{"formula": "W2N (ditungsten nitride)", "sg": "I4_1/amd", "case": "isolated [100] nanowire with a diameter of 0.93 nm, made, longitudinal transport at 300 K, one 24-atom W16N8 unit per period", "xc": "PBEsol on rescaled r2SCAN geometries", "remark": "not checked against measurements", "ballistic conductance (Fermi level shifted by -0.2 eV) [G₀]": 4.89, "ballistic conductance (Fermi level shifted by -0.1 eV) [G₀]": 4.08, "ballistic conductance (Fermi level shifted by +0.1 eV) [G₀]": 5.06, "ballistic conductance (Fermi level shifted by +0.2 eV) [G₀]": 5.26}
{"formula": "Al3Cu2", "sg": "P-3m1", "case": "isolated [2-1-10] nanowire with a diameter of 1.06 nm, made, longitudinal transport at 300 K, one 25-atom Al15Cu10 unit per period", "xc": "RPBE on rescaled r2SCAN geometries", "remark": "not checked against measurements; run without spin, though it may be magnetic", "ballistic conductance (Fermi level shifted by -0.2 eV) [G₀]": 8.24, "ballistic conductance (Fermi level shifted by -0.1 eV) [G₀]": 7.81, "ballistic conductance (Fermi level shifted by +0.1 eV) [G₀]": 7.92, "ballistic conductance (Fermi level shifted by +0.2 eV) [G₀]": 8.03}